DFT results

Crystal  Case  Functional  Remark  Binding energy (positive if bound) relative to a free CH3 radical (charge 0 before and after) [eV]
O dangling bond (backed by one Si) with added CH3 near the interface of SiO2 on Si(001) (model 2)  3.8 Å deep in a-SiO₂, measured from interface 2  DFT-HSE06  one site in one model; the site was built around H, so may be tight; a lower structure may be missing; not checked against measurements  3.44